Calculated properties

According to a mean-field microkinetic model on optB88-vdW//rev-vdW-DF2 (worse than guessing on published processes), rhodium thermal ALD on Rh(211), metal precursor [RhCl(CO)2]2, co-reactant O3 (doses: 10 Pa for 2 s then 100 Pa for 10 s, with 5 s purges) (remark: this model missed its lab check; every site acts as a step edge in the model; the model has no sink for the precursor's carbon, so any that stays limits growth; no sign that the precursor is stable; saturation is unsure, as dense layers rebuild the surface; near this end, growth that counts as self-limited may still rise with the dose; near this end, growth may be false, as it's under a layer whose volatility is assumed) has an ALD window upper limit (scan range 50–400 °C) of 200 °C.
According to a mean-field microkinetic model on r2SCAN+rVV10//rev-vdW-DF2 (worse than guessing on published processes), thermal ALD of NiAl on Al/Ni-terminated NiAl(110) from Ni(iPr-dad)2, then AlI3, then H2 (doses: 10 Pa for 2 s then 100 Pa for 10 s then 100 Pa for 10 s, with 5 s purges, iPr-dad: 1,4-diisopropyl-1,4-diazabutadiene) (remark: this model missed its lab check; the model has no sink for the precursor's carbon, so any that stays limits growth; no sign that the precursor is stable) has an ALD window upper limit (scan range 50–400 °C) of 400 °C.
According to a mean-field microkinetic model on r2SCAN+rVV10//rev-vdW-DF2 (worse than guessing on published processes), the Ru(acac)2(CO)2/CH3CH2I/H2 thermal ALD process for Ru on Ru(0001) (doses: 10 Pa for 2 s then 100 Pa for 10 s then 100 Pa for 10 s, with 5 s purges, acac: acetylacetonate) (remark: this model missed its lab check; the model has no sink for the precursor's carbon, so any that stays limits growth; no sign that the precursor is stable) has an ALD window upper limit (scan range 50–400 °C) of 400 °C.
According to a mean-field microkinetic model on optB88-vdW//rev-vdW-DF2 (worse than guessing on published processes), thermal ALD of Mo on Mo(110) using MoCl5 and SiH4 (doses: 10 Pa for 2 s then 100 Pa for 10 s, with 5 s purges) (remark: this model missed its lab check; some by-products' volatility is assumed) has an ALD window upper limit (scan range 50–400 °C) of 400 °C.
At the a mean-field microkinetic model on rev-vdW-DF2 (worse than guessing on published processes) level, thermal ALD of RuSi on Ru/Si-terminated CsCl-type RuSi(110) from RuCp2, then SiCl4, then H2 (doses: 10 Pa for 2 s then 100 Pa for 10 s then 100 Pa for 10 s, with 5 s purges) (remark: this model missed its lab check; growth from the precursor alone may be false; the model has no sink for the precursor's carbon, so any that stays limits growth; no sign that the precursor is stable; rests on which adsorbates are assumed to crowd each other; the precursor may go on decomposing, so the real window may end far lower; the film may be impure) shows an ALD window upper limit (scan range 50–400 °C) of 400 °C.
At the a mean-field microkinetic model on r2SCAN+rVV10//rev-vdW-DF2 (worse than guessing on published processes) level, thermal Ir ALD on Ir(111) with CpIr(C2H4)2 as the precursor and N2H4 as the co-reactant (doses: 10 Pa for 2 s then 100 Pa for 10 s, with 5 s purges) (remark: this model missed its lab check; the model has no sink for the precursor's carbon, so any that stays limits growth; no sign that the precursor is stable; the window has gaps) shows an ALD window upper limit (scan range 50–400 °C) of 400 °C.
According to a mean-field microkinetic model on r2SCAN+rVV10//rev-vdW-DF2 (worse than guessing on published processes), IrSi-on-IrSi(011) thermal ALD (Si termination, b < a < c, Ir(acac)(CO)2 precursor, then SiH2Cl2 co-reactant) (doses: 10 Pa for 2 s then 100 Pa for 10 s, with 5 s purges, acac: acetylacetonate) (remark: this model missed its lab check; growth from the precursor alone may be false; the precursor already loosens a ligand as it lands; the model has no sink for the precursor's carbon, so any that stays limits growth; no sign that the precursor is stable; some by-products' volatility is assumed; saturation is unsure, as dense layers rebuild the surface; near this end, the cycles swing, perhaps falsely, and their mean is taken) has an ALD window upper limit (scan range 50–400 °C) of 350 °C.
At the a mean-field microkinetic model on optB88-vdW//rev-vdW-DF2 (worse than guessing on published processes) level, RhSi deposition by thermal ALD on (011)-oriented, silicon-terminated RhSi (isostructural with MnP, b < a < c) exposed to Rh(CH2CHCH2)3 and then Si2H6 in each cycle (doses: 10 Pa for 2 s then 100 Pa for 10 s, with 5 s purges) (remark: this model missed its lab check; growth from the precursor alone may be false; the precursor already loosens a ligand as it lands; the model has no sink for the precursor's carbon, so any that stays limits growth; no sign that the precursor is stable) shows an ALD window upper limit (scan range 50–400 °C) of 325 °C.
According to a mean-field microkinetic model on r2SCAN+rVV10//rev-vdW-DF2 (worse than guessing on published processes), the thermal ALD cycle Ni(CO)4 → purge → SiH3N(CH3)2 → purge for NiSi2 on the Si-terminated (111) surface of NiSi2 (doses: 10 Pa for 2 s then 100 Pa for 10 s, with 5 s purges) (remark: this model missed its lab check; growth from the precursor alone may be false; the model has no sink for the precursor's carbon, so any that stays limits growth; no sign that the precursor is stable) has an ALD window upper limit (scan range 50–400 °C) of 325 °C.
According to a mean-field microkinetic model on rev-vdW-DF2 (worse than guessing on published processes), thermal ALD of CoSi2 on Si-terminated CoSi2(111) from CoCl2, then Si3H8 (doses: 10 Pa for 2 s then 100 Pa for 10 s, with 5 s purges) (remark: this model missed its lab check; growth from the precursor alone may be false; some by-products' volatility is assumed; saturation is unsure, as dense layers rebuild the surface; the precursor would condense; the film may be impure; a dose's limit may be the assumed depth at some temperatures) has an ALD window upper limit (scan range 50–400 °C) of 250 °C.